Crystal & Space group & Theory & ⟨V$_{Bader}$⟩(Cs) [Å3] & ⟨V$_{Bader}$⟩(Ba) [Å3] & ⟨V$_{Bader}$⟩(Ge) [Å3] & ⟨V$_{Bader}$⟩(Cl) [Å3] \\
\hline
Cs3BaGe2Cl9 & P-3m1 & r2SCAN+rVV10 & 41.0 & 26.0 & 15.6 & 34.2 \\